We ran HSE06 hybrid DFT on an N vacancy with 2 H atoms added near the interface between Si3N4 and the polar faces of GaN (interface 1 between GaN (Ga face, (0001)) and amorphous Si3N4, 1.5 Å into the Si3N4) (remark: one site in one model; a metastable level; its rebonding leaves an atom further out short of a bond; this method missed its lab check) and found that its trap energy E_T − E_V for the 0/-1 transition, with respect to the GaN valence band is 2.26 eV.

When nitrogen on the oxygen site near the Al2SiO5/GaN(0001) interface (z = 0.8 Å into the a-Al2SiO5 from interface 1, GaN Ga face (0001) against amorphous Al2SiO5, coordinated by 2 Al and 1 Ga) is calculated with r2SCAN meta-GGA (remark: one site in one model; a metastable level in HSE06; the glass itself may hold the carrier; not converged with the cell's size; the same calculation in HSE06 missed its lab check), the trap energy E_T − E_V for the +1/0 transition, with respect to the GaN valence band is 0.16 eV.